Relaxed structures from a DFT study of interstitial O near the interface of SiO2 on the polar faces of GaN

They can include metastable forms and reference structures, such as a clean host or a free molecule. Learned potentials proposed many of the starting structures, and made any amorphous part.

A periodic cell (Ga158H12N150O147Si66, charge -1, net moment 1 μB), relaxed in HSE06:
533
Lattice="11.0371 11.4701 0 -11.9201 11.4701 0 0.483 -0.349 25.1699" pbc="T T T"
N -9.176 8.866 0.447
N 2.304 8.863 0.437
N -3.019 7.223 0.507
N -3.466 18.69 0.52
N -6.886 11.131 0.618
N 4.593 11.13 0.61
N -2.098 4.199 0.702
N 3.225 5.745 0.722
N 0.119 6.494 0.721
N -6.066 8.029 0.693
N 5.409 8.025 0.697
N -2.542 15.669 0.707
N 5.807 16.367 0.741
N 2.782 17.221 0.716
N -0.325 17.965 0.727
N -0.77 9.579 0.824
N 1.447 11.945 0.844
N 0.566 14.955 0.849
N -5.674 16.363 0.755
N -1.213 21.049 0.837
N -1.169 1.203 0.916
N 1.01 3.481 0.859
N -3.762 10.37 0.85
N 7.718 10.366 0.856
N -10.032 11.945 0.864
N -1.609 12.676 0.908
N -4.725 13.41 0.909
N 6.756 13.41 0.9
N -7.809 14.204 0.978
N 3.669 14.206 0.961
Ga -7.405 9.364 1.227
Ga 4.071 9.363 1.222
Ga -3.466 5.45 1.264
Ga 1.881 7.076 1.267
Ga -1.224 7.751 1.256
Ga -4.279 8.564 1.33
Ga 7.195 8.561 1.337
Ga -10.453 10.103 1.329
Ga 1.028 10.102 1.315
Ga -3.909 16.917 1.277
Ga 1.438 18.547 1.27
Ga -1.668 19.221 1.265
Ga -2.504 2.448 1.443
Ga 2.764 4.008 1.444
Ga -0.357 4.753 1.367
Ga 4.997 6.216 1.381
Ga -5.163 11.599 1.401
Ga 6.315 11.599 1.393
Ga -8.202 12.367 1.368
Ga 3.276 12.368 1.352
Ga -2.945 13.917 1.444
Ga 2.322 15.481 1.431
Ga -0.8 16.224 1.369
Ga 4.557 17.688 1.371
Ga 0.56 1.718 1.51
Ga -2.025 10.905 1.492
Ga 9.452 10.903 1.504
Ga 0.121 13.188 1.496
Ga -6.041 14.67 1.539
Ga 5.438 14.671 1.521
N 1.898 7.054 3.245
N -1.23 7.786 3.24
N -7.387 9.331 3.223
N 4.091 9.327 3.215
N 1.455 18.532 3.248
N -1.674 19.259 3.249
N -0.334 4.733 3.321
N -3.42 5.508 3.25
N -6.491 6.27 3.308
N 4.986 6.266 3.318
N 7.187 8.547 3.286
N -4.288 8.551 3.279
N -10.46 10.082 3.287
N 1.02 10.079 3.274
N 6.31 11.602 3.346
N -8.242 12.371 3.342
N 3.236 12.371 3.324
N -0.779 16.207 3.322
N -3.863 16.976 3.263
N 0.58 1.688 3.426
N -2.529 2.45 3.392
N 2.766 3.987 3.374
N -2.063 10.859 3.41
N 9.414 10.857 3.424
N -5.167 11.604 3.357
N 0.139 13.161 3.413
N -2.97 13.92 3.39
N -6.05 14.672 3.45
N 5.429 14.674 3.43
N 2.324 15.463 3.359
Ga 0.118 6.533 3.903
Ga -2.973 7.272 3.937
Ga -6.063 8.062 3.924
Ga 5.411 8.06 3.93
Ga -9.13 8.829 3.934
Ga 2.349 8.824 3.924
Ga -0.742 9.552 3.942
Ga 2.775 17.255 3.942
Ga -0.323 18.006 3.904
Ga -3.416 18.741 3.945
Ga -1.194 1.181 4.03
Ga 0.998 3.485 4.002
Ga -2.106 4.253 3.965
Ga -5.163 5.009 3.977
Ga 3.216 5.78 3.952
Ga -3.839 10.328 3.98
Ga 7.631 10.326 3.979
Ga -6.933 11.091 3.97
Ga 4.543 11.088 3.955
Ga -10.011 11.858 3.973
Ga 1.468 11.858 3.957
Ga -1.634 12.651 4.023
Ga -4.725 13.383 4.026
Ga 6.746 13.381 4.013
Ga -7.835 14.161 4.012
Ga 3.643 14.163 3.989
Ga 0.558 14.958 3.991
Ga -2.548 15.718 3.974
Ga -5.605 16.478 3.992
Ga -1.181 21.022 3.954
N 0.999 3.466 5.929
N -2.109 4.25 5.911
N -5.172 5.008 5.919
N 3.232 5.764 5.894
N 0.126 6.525 5.87
N -2.975 7.28 5.894
N -6.048 8.061 5.891
N 5.424 8.055 5.898
N -9.126 8.839 5.891
N 2.357 8.824 5.877
N -0.742 9.561 5.889
N -3.834 10.332 5.933
N 7.631 10.327 5.931
N -6.928 11.097 5.929
N 4.547 11.091 5.908
N -10.024 11.857 5.922
N 1.453 11.856 5.902
N 6.73 13.388 5.945
N 3.641 14.173 5.928
N 0.558 14.946 5.915
N -2.551 15.713 5.922
N -5.613 16.478 5.936
N 2.791 17.248 5.882
N -0.315 18.005 5.87
N -3.417 18.75 5.905
N -1.175 21.035 5.902
N -1.634 12.638 5.96
N 9.844 12.639 5.972
N -4.734 13.393 5.96
N -7.836 14.168 5.959
Ga -0.332 4.735 6.53
Ga 1.906 7.038 6.498
Ga -1.21 7.794 6.533
Ga 1.013 10.073 6.541
Ga 9.41 10.824 6.55
Ga 3.217 12.372 6.53
Ga 0.148 13.153 6.549
Ga 8.494 13.928 6.538
Ga 2.319 15.473 6.536
Ga -0.773 16.213 6.523
Ga 1.466 18.517 6.499
Ga -1.652 19.268 6.539
Ga 0.594 1.677 6.569
Ga 2.753 3.997 6.56
Ga -3.426 5.514 6.592
Ga -6.489 6.281 6.565
Ga 4.985 6.277 6.578
Ga -4.285 8.555 6.572
Ga 7.185 8.55 6.577
Ga -7.362 9.316 6.575
Ga 4.111 9.32 6.575
Ga -2.056 10.835 6.566
Ga -5.157 11.605 6.577
Ga 6.304 11.602 6.576
Ga -8.267 12.367 6.559
Ga -2.965 13.917 6.569
Ga -6.054 14.69 6.569
Ga 5.414 14.693 6.555
Ga -3.863 16.98 6.604
Ga 0.574 21.556 6.577
N 1.929 7.03 8.42
N 1.487 18.525 8.421
N 0.607 1.665 8.523
N 2.723 4.002 8.497
N -0.338 4.707 8.469
N -6.476 6.283 8.52
N 4.992 6.272 8.538
N -1.218 7.788 8.48
N -4.272 8.563 8.532
N 7.194 8.554 8.538
N -7.346 9.317 8.545
N 4.127 9.325 8.546
N 1.012 10.06 8.489
N -2.029 10.83 8.517
N 9.426 10.812 8.495
N -5.146 11.611 8.526
N 6.306 11.606 8.529
N -8.276 12.371 8.505
N 3.211 12.38 8.461
N 0.17 13.158 8.487
N -2.969 13.905 8.502
N 8.478 13.923 8.46
N -6.061 14.694 8.514
N 5.401 14.701 8.495
N 2.301 15.494 8.462
N -0.783 16.203 8.456
N -1.663 19.275 8.488
N 0.572 21.563 8.55
N -3.445 5.508 8.551
N -3.881 16.973 8.566
Ga 0.158 6.514 8.996
Ga 9.823 12.643 9.012
Ga -0.282 18.001 8.994
Ga -2.109 4.219 9.128
Ga 2.332 8.786 9.12
Ga -6.924 11.135 9.12
Ga 1.466 11.846 9.118
Ga -1.601 12.646 9.105
Ga 6.717 13.417 9.127
Ga -7.861 14.195 9.064
Ga 3.604 14.192 9.067
Ga 0.556 14.958 9.139
Ga -2.535 15.683 9.146
Ga 1.897 20.27 9.141
Ga 0.977 3.456 9.186
Ga 3.217 5.767 9.176
Ga -2.966 7.282 9.199
Ga -6.007 8.03 9.207
Ga 5.453 8.032 9.212
Ga -0.725 9.535 9.202
Ga -3.792 10.345 9.18
Ga 7.661 10.345 9.17
Ga 4.519 11.152 9.158
Ga -10.011 11.864 9.229
Ga -4.736 13.412 9.153
Ga -5.652 16.455 9.249
Ga 5.821 16.454 9.239
Ga 2.785 17.253 9.155
Ga -3.41 18.753 9.203
Ga -1.178 21.017 9.206
N 0.221 6.496 10.86
N 9.79 12.653 10.886
N -7.916 14.223 10.945
N 3.536 14.221 10.941
N -0.221 18.018 10.859
N 1.457 11.723 11.048
N -1.556 12.661 11.011
N -2.125 4.201 11.064
N 3.235 5.746 11.096
N -9.097 8.818 11.088
N 2.376 8.754 11.054
N -3.727 10.373 11.114
N 7.721 10.376 11.114
N -6.937 11.158 11.089
N 4.48 11.18 11.144
N -4.761 13.418 11.099
N 6.683 13.425 11.064
N 0.503 14.977 11.103
N -2.547 15.661 11.085
N 2.805 17.272 11.064
N 0.901 3.419 11.205
N -2.974 7.263 11.176
N -5.982 8.061 11.225
N 5.471 8.061 11.227
N -0.693 9.441 11.206
N 5.775 16.426 11.245
N -3.415 18.74 11.18
N -1.14 20.964 11.239
N -9.988 11.874 11.286
N -5.698 16.425 11.26
Ga -7.336 9.351 11.465
Ga 4.102 9.358 11.467
Ga -0.377 4.829 11.603
Ga -1.13 7.582 11.649
Ga -0.792 16.323 11.576
Ga 0.432 1.567 11.696
Ga -1.922 10.874 11.73
Ga 9.522 10.911 11.667
Ga -5.108 11.622 11.718
Ga 6.312 11.641 11.696
Ga -8.164 12.512 11.726
Ga 0.214 13.119 11.671
Ga -2.939 13.853 11.715
Ga 8.47 13.88 11.653
Ga -6.18 14.579 11.721
Ga 5.266 14.582 11.714
Ga -1.577 19.072 11.665
Ga 2.724 3.986 11.783
Ga -3.464 5.445 11.77
Ga 1.897 6.982 11.768
Ga 2.291 15.493 11.761
Ga -3.889 16.909 11.772
Ga 1.465 18.477 11.763
Ga -4.197 8.631 11.897
Ga 7.258 8.626 11.88
Ga 1.082 9.995 11.858
Ga 3.171 12.561 11.851
Ga 4.474 17.744 11.949
Ga 0.645 21.501 11.915
Ga 4.911 6.271 11.96
O 1.626 12.936 12.966
O -0.843 6.023 13.06
O -1.285 17.499 13.05
O 10.522 11.81 13.172
O -7.039 13.506 13.202
O 4.53 13.591 13.209
H 2.725 3.911 13.313
H 1.691 6.897 13.283
H 2.308 15.572 13.289
H 1.247 18.404 13.276
O -5.393 11.187 13.421
O 6.218 11.332 13.441
O -1.255 11.378 13.369
O -3.044 13.345 13.448
O 8.519 13.477 13.421
O -3.287 5.308 13.561
O 1.539 9.709 13.588
O -3.727 16.761 13.562
O -4.063 8.938 13.697
O 7.401 8.958 13.671
O 0.962 21.181 13.666
O 4.772 6.397 13.788
O 4.323 17.85 13.778
Si -1.87 5.575 14.248
Si 9.389 12.407 14.241
Si -2.299 17.012 14.237
Si -2.231 12.256 14.325
Si -4.523 10.306 14.447
Si 7.078 10.376 14.39
O 8.509 11.129 14.731
Si -6.974 13.86 14.808
Si 4.534 13.925 14.805
O -8.319 8.085 14.928
Si 2.373 9.48 14.925
O -5.879 15.073 14.892
O 5.639 15.122 14.924
O -1.772 15.666 14.932
O -1.342 4.254 14.993
O 3.116 8.043 14.985
Si -9.161 9.463 14.951
O 3.559 10.596 14.965
O -8.073 10.673 15.005
O -3.254 11.178 14.993
Si 3.915 6.653 15.132
Si 3.464 18.13 15.115
O 2.824 5.446 15.321
O -1.857 6.818 15.287
O -8.424 14.344 15.334
O 3.087 14.423 15.32
O 2.329 16.966 15.321
O -2.292 18.242 15.292
O -1.368 13.082 15.435
O -0.898 1.678 15.465
O 0.975 3.486 15.697
O -5.557 10.108 15.696
O 6.116 10.262 15.703
O -6.513 12.62 15.726
O 4.958 12.67 15.725
O 0.53 14.919 15.684
Si -0.592 3.196 15.947
Si 2.491 3.991 15.933
Si -1.039 14.597 15.898
Si 2.028 15.486 15.911
Si -6.84 11.049 15.989
Si 4.738 11.081 15.962
O -4.557 17.271 16.045
O -4.1 5.823 16.062
O 1.467 9.605 16.249
Si -5.154 15.747 16.177
Si 6.347 15.772 16.213
O 1.021 20.955 16.309
Si -3.406 18.373 16.441
O -6.705 6.738 16.529
O 4.781 6.739 16.546
Si -2.956 6.928 16.452
O -3.313 8.496 16.676
O 8.173 8.48 16.655
O -4.032 14.726 16.71
O 7.472 14.748 16.743
O -1.029 9.886 16.864
O -1.462 21.323 16.89
O -6.301 15.873 17.318
O -1.583 14.755 17.441
O 5.201 15.893 17.355
O -1.122 3.324 17.492
O 2.629 4.081 17.519
Si -2.501 9.642 17.498
Si 0.458 9.607 17.478
Si 8.977 9.616 17.501
O -7.301 10.818 17.519
O 4.253 10.803 17.482
O 2.164 15.588 17.5
Si 0.01 21.033 17.529
O -3.45 10.927 17.723
O 8.075 10.944 17.699
Si 5.265 5.894 17.863
O -2.362 6.455 17.881
Si 4.823 17.39 17.862
O -2.815 17.913 17.873
Si -3.101 14.629 18.038
Si -2.648 3.184 18.077
O 0.515 8.179 18.272
O 0.041 19.626 18.349
O -10.588 10.778 18.527
O 0.883 10.799 18.51
O -4.882 6.419 18.699
O 6.596 6.382 18.701
O -3.367 13.258 18.834
Si 2.728 4.847 18.916
O 4.058 5.778 18.928
O 8.14 13.267 18.851
Si 2.295 16.325 18.906
O 3.608 17.282 18.916
O -2.122 9.193 19.016
O 9.315 9.155 19.022
Si -7.078 11.292 19.046
Si 4.43 11.286 19.011
Si -3.95 11.766 19.022
Si 7.554 11.772 19.007
O -3.109 4.351 19.115
Si -3.348 5.959 19.069
O -3.547 15.795 19.085
Si -3.787 17.399 19.063
O 1.446 5.803 19.164
O -5.537 11.737 19.192
O 5.966 11.748 19.168
O 1.005 17.254 19.21
O -7.959 12.629 19.306
O 3.537 12.617 19.264
Si 0.977 7.302 19.557
Si 0.534 18.745 19.616
O 2.455 15.111 19.941
O 2.842 3.644 19.971
O -7.485 10.043 20.024
O 4.012 10.044 19.994
Si 0.737 11.324 20.041
Si -10.753 11.304 20.058
O 2.259 8.035 20.211
O 1.616 1.37 20.301
O 1.2 12.856 20.278
Si -8.835 13.561 20.306
Si 2.678 13.557 20.272
O 1.816 19.487 20.258
Si -2.059 10.103 20.359
Si 9.4 10.072 20.359
O -3.348 11.069 20.364
O 8.127 11.056 20.352
O -2.886 6.62 20.46
O -0.799 11.106 20.469
O 10.666 11.066 20.463
O -3.321 18.049 20.46
O -0.256 7.136 20.621
O -0.695 18.571 20.678
Si -8.635 9.356 20.949
Si 2.855 9.362 20.916
O 1.658 10.441 21.026
O -9.839 10.427 21.052
Si -1.71 7.366 21.285
Si -2.165 18.806 21.302
O -1.991 8.951 21.474
O -2.456 20.392 21.476
O 3.517 13.65 21.648
O -7.998 13.663 21.683
O 4.91 11.515 22.349
O 3.233 8.916 22.439
O -6.578 11.527 22.352
O -8.247 8.929 22.473
O -1.822 6.768 22.815
Si -7.106 12.96 22.813
Si 4.386 12.954 22.797
O -2.28 18.219 22.831
O -5.753 8.975 23.421
O 5.721 8.967 23.423
O 4.935 4.512 23.499
O -0.419 4.608 23.545
O 1.133 7.65 23.519
O 4.489 15.973 23.497
O 0.683 19.127 23.534
O -1.684 2.242 23.62
O -3.112 4.418 23.636
O 2.337 5.048 23.57
O -5.897 13.732 23.574
O -2.129 13.717 23.62
O 5.592 13.728 23.561
O -3.557 15.891 23.647
O -0.859 16.077 23.553
O 1.896 16.53 23.564
O -4.5 6.58 23.657
O 6.969 6.574 23.667
O 0.678 12.652 23.736
O 1.121 1.188 23.754
O 4.267 6.931 23.819
O 8.314 8.642 23.842
O -3.162 8.651 23.832
Si 2.305 8.7 23.772
Ga -5.879 10.715 23.791
O -1.575 10.664 23.838
Ga 5.604 10.708 23.79
O 9.908 10.657 23.844
O -4.135 11.235 23.82
O 7.349 11.226 23.822
O 3.839 18.4 23.813
Si 1.851 20.177 23.795
Ga 0.773 5.902 23.933
Si -2.947 7.067 23.937
O -9.824 10.208 23.888
O 1.676 10.205 23.866
O 3.253 12.524 23.944
Ga 0.329 17.375 23.937
Si -1.683 3.779 24.049
O -8.225 12.515 23.966
Ga -5.317 15.486 23.974
Ga 6.164 15.486 23.96
Si -3.399 18.528 23.953
Ga -0.625 0.898 24.114
Si 3.783 5.397 24.097
Si -5.737 7.574 24.095
Si 5.733 7.569 24.101
Ga -1.066 12.373 24.105
Si -2.127 15.252 24.055
Si 3.343 16.871 24.091
Si -3.038 10.181 24.255
Si 8.445 10.173 24.261
Si -9.606 11.754 24.278
Si 1.877 11.754 24.258
H 1.503 3.073 25.008
H -0.344 9.35 24.979
H 7.214 13.023 25.046
H 1.056 14.553 24.998
H -0.785 20.822 24.992
H -4.272 13.025 25.055
H -7.241 13.869 25.134
H 4.231 13.872 25.117
